First-principles data

Cu3Ag4 [I4/mmm] was studied in DFT (r2SCAN), where its states at the Fermi level equals 0.27 per eV per atom.

Ga1 Ir2 Sc1 [No. 123] was studied in DFT (r2SCAN), where its states at the Fermi level equals 0.34 per eV per atom.

Co1 Pd1 Zn2 [No. 123] was studied in DFT (r2SCAN), where its states at the Fermi level equals 0.29 per eV per atom.

Within DFT (r2SCAN), rock-salt americium nitride is found to have a states at the Fermi level of 1.02 per eV per atom.

Dy4 Ge4 In1 Ni2 [No. 12] was studied in DFT (r2SCAN), where its states at the Fermi level equals 0.29 per eV per atom.

Within DFT (r2SCAN), MgZn6Ga6 [Immm] is found to have a states at the Fermi level of 0.28 per eV per atom.

Sr3In2Sn4 [C2/m] was studied in DFT (r2SCAN), where its states at the Fermi level equals 0.14 per eV per atom.

Within DFT (r2SCAN), Al3 Ga2 Mg3 [No. 194] is found to have a states at the Fermi level of 0.23 per eV per atom.

Within DFT (r2SCAN), Al2 Mn1 Mo1 [No. 99] is found to have a states at the Fermi level of 0.31 per eV per atom.

Within DFT (r2SCAN), Mg1 Pr1 Rh1 [No. 62] is found to have a states at the Fermi level of 0.48 per eV per atom.

Within r2SCAN+rVV10, Bi5 Ca2 La1 [No. 139] is found to have a states at the Fermi level of 0.50 per eV per atom.

La6 Mg1 Zn2 [No. 71] was studied in DFT (r2SCAN), where its states at the Fermi level equals 1.28 per eV per atom.

Ba2Pd6SnP [R-3m] was studied in DFT (r2SCAN), where its states at the Fermi level equals 0.42 per eV per atom.

L12 ScPd$_3$ [No. 221] was studied in DFT (r2SCAN), where its states at the Fermi level equals 0.59 per eV per atom.

Within DFT (r2SCAN), S4 Ti3 [No. 65] is found to have a states at the Fermi level of 0.58 per eV per atom.

Within DFT (r2SCAN), Y2InGe [P21/m] is found to have a states at the Fermi level of 0.64 per eV per atom.

Al1 Rh4 Sc3 [No. 166] was studied in DFT (r2SCAN), where its states at the Fermi level equals 0.18 per eV per atom.

Within DFT (r2SCAN), Mo14 Nb1 Zr1 [No. 65] is found to have a states at the Fermi level of 0.51 per eV per atom.

Cu1 Ni1 Te2 [No. 115] was studied in r2SCAN+rVV10, where its states at the Fermi level equals 0.72 per eV per atom.

Cu1 In1 Tm1 [No. 189] was studied in DFT (r2SCAN), where its states at the Fermi level equals 0.34 per eV per atom.

Al1 Pd8 V2 [No. 12] was studied in DFT (r2SCAN), where its states at the Fermi level equals 0.74 per eV per atom.

Within DFT (r2SCAN), Al1 Hf2 Zn1 [No. 38] is found to have a states at the Fermi level of 0.59 per eV per atom.

Au4 Cu5 Zn1 [No. 12] was studied in DFT (r2SCAN), where its states at the Fermi level equals 0.30 per eV per atom.

Ag1 La4 Sn8 [No. 25] was studied in DFT (r2SCAN), where its states at the Fermi level equals 0.43 per eV per atom.

Within DFT (r2SCAN), Zr2SbAs [R3m] is found to have a states at the Fermi level of 0.10 per eV per atom.

Ga3 In1 [No. 194] was studied in DFT (r2SCAN), where its states at the Fermi level equals 0.42 per eV per atom.

Ba2 Ga1 In1 [No. 123] was studied in DFT (r2SCAN), where its states at the Fermi level equals 0.067 per eV per atom.

Within DFT (r2SCAN), A15 Ta$_3$Au is found to have a states at the Fermi level of 1.47 per eV per atom.

TbAgPb [P63mc] was studied in DFT (r2SCAN), where its states at the Fermi level equals 0.13 per eV per atom.

Within DFT (r2SCAN), Co1 Mn2 Si1 [No. 139] is found to have a states at the Fermi level of 0.31 per eV per atom.

Within DFT (r2SCAN), Al2 Ir3 Sc1 [No. 123] is found to have a states at the Fermi level of 0.30 per eV per atom.

Within r2SCAN+U, Mg4 Mn6 O15 Rb1 [No. 229] is found to have a states at the Fermi level of 0.045 per eV per atom.